## alpha-SnO (space group P4/nmm), K on Sn's site next to interstitial H, charge 0
DFT-r2SCAN results
remark: such values missed their lab check, which had only other elements
Sn 3d EB(defective) − EB(pristine) in the initial-state picture for an atom 4.8 Å from the defect centre: 0.01 eV
Sn 3d EB(defective) − EB(pristine) in the initial-state picture for an atom 5.3 Å from the defect centre: -0.24 eV